When triclinic Cd2SnSeS3 (#1) is calculated with r²SCAN, the electron effective mass m* is 0.20 m₀.